First-principles data

Formula	Symmetry	Functional	Volume [Å³ per atom]
Nd3BeCrS7	P63	r²SCAN	21
C12H12ClCuN5O6	P-1, triclinic	r²SCAN+rVV10	10
Sr2PtTiO6	P2_1/c, monoclinic	r²SCAN	12
DyFeGe2	P2_1/m, monoclinic	r²SCAN	18